Computed values

compound & symmetry & functional & remark & E_mix (ref. PdSeS and PdSeTe, both Pca21) [meV per atom] \\
\hline
Pd2Se2TeS & P21, #4 & PET-OMAD-S (machine-learned potential) & doubtful: the cell and its end members may not have kept one structure & 33.59 \\